Task: estimate the harmonic transition-state theory on r2SCAN+rVV10//rev-vdW-DF2 result for the dissociation of CH₃Cl* into CH₃* and Cl* on Si-terminated hexagonal MoSi₂(101̄1) (remark: the same calculation in rev-vdW-DF2 missed its lab check on barriers).
Answer: 200 °C forward rate constant, log10(k/s⁻¹) 0.8, 300 °C forward rate constant, log10(k/s⁻¹) 2.6, 400 °C forward rate constant, log10(k/s⁻¹) 3.9, log10 of the site-normalized backward rate constant in s⁻¹ at unit coverages, 300 °C -14.7 and log10 of the reactive uptake coefficient per gas-surface collision at T = 300 °C -8.9